Computed values

r2SCAN on HSE06 geometries gives Ba on Hf's site next to interstitial Li in monoclinic HfO2 [P21/c] (charge 0, spin 1/2, about C1 symmetry, nucleus: Hf with 7 O at 2.02 to 2.22 Å, 2.17 Å from the atom with the most spin) (remark: this charge is never the stable one) a Voronoi atomic spin population ρ of -0.006 electrons.
DFT-r2SCAN gives a single B atom inserted into amorphous TiN (averaged over cells, excluding ZPE) (remark: not checked against measurements; the glass itself settled at a site, which makes this unsure; a most stable site has a host atom moved to another place, and a lower one may have been missed; an unconverged hop may be higher; for H in metallic glasses such barriers are mostly above the measured ones; a learned potential made the glass) an activation energy for diffusion Q_d of 2.63 eV.
DFT-r2SCAN gives P trapped at a vacancy of Si in MoSi2 [I4/mmm] (P next to 5 Mo and 9 Si) (remark: not checked against measurements) a binding energy E_b between the vacancy and the P interstitial (zero-point vibrations omitted, positive if binding is favourable) of 7.79 eV and a binding energy E_b between the vacancy and the P interstitial (zero-point vibrations included, positive if binding is favourable) of 7.81 eV.
ωB97X-D3(BJ) gives the pre-reaction complex of the gas-phase oxidative addition Pt(CH₃)₂ + PH₃ → PtH(CH₃)₂(PH₂) (total electron spin 0) an entropy with respect to the infinitely separated reactants (298 K, 1 bar) of -143.1 J/(mol K) and a Hirshfeld charge of the first reactant fragment of -0.13 e.
binary-encounter-Bethe (BEB) theory on Hartree-Fock orbitals with an ωB97M-V threshold predicts that gaseous AsCl2(OtBu) (name: (tert-butoxy)dichloroarsine) (remark: this method missed its lab check) has a maximum total ionisation cross section by electron impact of 20.6 Å².
DFT-r2SCAN gives an O atom (bonded to 4 In; 3.26 Å from the defect) at an O vacancy holding two H (charge +2; as one H on metal and a hydroxyl; the missing O was bonded to 4 In; nearest metals In at 2.2 Å, In at 2.2 Å, In at 2.2 Å, In at 2.7 Å and In at 3.8 Å) in amorphous In-Ga mixed oxide with a molar In-to-Ga ratio of 3:1 (remark: not checked against measurements; a learned potential made the glass; without the cell's charged background, about 0.2 eV higher per unit of positive charge; with the core hole its sign may differ) an initial-state O 1s binding energy relative to the average for oxygen in the defect-free film of 0.69 eV and a ΔE_B(O 1s, initial state) with respect to the same site in the defect-free cell of 0.23 eV.
DD-PBE0 on r2SCAN geometries predicts that amorphous La₂Si₂O₇ with one added Ag atom (E_F = E_CBM − E_g/2) (remark: not checked against measurements; a learned potential made the glass) has a charge state with the lowest formation energy of 1 e.
DFT-r2SCAN predicts that Ga at a Σ3(110) twist GB in bcc Mo (solute coverage of one atom per 0.84 nm²) (remark: not checked against measurements) has an E(solute at its most stable site on either fracture surface) − E(solute on a substitutional site in bulk Mo) of -1.22 eV.
DFT-r2SCAN predicts that a single B atom inserted into amorphous Ta₃₆Si₁₄N₅₀ (mean across supercells) (remark: not checked against measurements; the glass itself settled at a site, which makes this unsure; the glass itself settled at a saddle, which makes this unsure; a most stable site has a host atom moved to another place, and a lower one may have been missed; a learned potential made the glass) has a ΔZPE of the diffusion activation energy of -0.03 eV.
r2SCAN+rVV10 predicts that polar orthorhombic (Pca21) HfO₂ with La on 6.25% of the cation sites and compensating vacancies on 1.56% of the O sites (ε = -2% (biaxial), (001) film, Hf₃₀La₂O₆₃ SQS supercell, uniform P reversal, spacer and polar layers trading places) (remark: this method missed its lab check; real films switch at far lower fields) has an intrinsic E_c from the steepest slope of the path (forward) of 15.9 MV/cm and an intrinsic coercive field from the maximum slope of the switching path, backward of 6.8 MV/cm.
DD-PBE0 on HSE06 geometries predicts that a pair made of a titanium atom occupying a hafnium lattice site and a magnesium atom occupying a hafnium lattice site in HfO₄Zr [Pc, no. 7] (polar orthorhombic phase, Hf and Zr in alternate (001) planes, charge -1, spin 1/2, about C1 symmetry, nucleus: Ti with 7 O at 1.78 to 2.57 Å, part of the defect, 3.8 Å from the atom with the most spin) (remark: this charge is never the stable one) has a Voronoi atomic spin population ρ of 0.000 electrons.
HSE06 on r2SCAN geometries predicts that an O atom (bonded to 4 In; 3.75 Å from the defect) at interstitial H (charge -1; as H on metal; nearest metals In at 1.9 Å, In at 2.0 Å, In at 2.9 Å, In at 3.3 Å and In at 3.4 Å) in amorphous In2O3 (remark: such values missed their lab check; a learned potential made the glass; the structure isn't a minimum in HSE06; usually not the lowest form at this charge) has a ¹⁷O quadrupole coupling C_Q (eQV_zz/h) of 2.08 MHz.